Computed values

| crystal | symmetry | case | method | result |
|---|---|---|---|---|
| FeNiGe | Cmcm | (100) face | r2SCAN meta-GGA | surface energy per unit area 1.45 J/m^2 |
| LaCo2Al | Pmmn | - | r2SCAN meta-GGA | magnetic moment per atom 0.81 μ_B/atom |
| Cs2SnI4 | Cmce | - | HSE06 hybrid DFT | calculated VBM–CBM gap 1.32 eV |
| MgFe4O5 | P-1 | - | r2SCAN+U | V/N 10.1 Å^3/atom |
| Cr4B | Cmcm | - | r2SCAN meta-GGA | magnetic moment per atom 0.00 μ_B/atom |
| La2Fe2GaGe2Si | P1 | - | r2SCAN meta-GGA | E_f -0.59 eV/atom |
| Mo3Fe2C | P4_132 | - | r2SCAN meta-GGA | calculated VBM–CBM gap 0.00 eV |
| CuMgCoO3 | P4/nmm | - | r2SCAN+U | magnetic moment per atom 0.33 μ_B/atom |
| PdHg2Sn | Cmce | (100) face | r2SCAN+rVV10 | surface energy per unit area 0.59 J/m^2 |
| Co2Zr2TaN5 | P-1 | - | r2SCAN meta-GGA | E_f -1.05 eV/atom |
| Cr2Bi3 | Pm | - | r2SCAN+rVV10 | theoretical density 9.20 g/cm³; ΔE vs. competing phases 50 meV atom⁻¹; E_coh per atom 2.98 eV/atom; electronic DOS g(E_F) 0.19 per eV per atom |
| CrThS3 | Pnma | (100) face | r2SCAN+rVV10 | work function Φ 4.82 eV |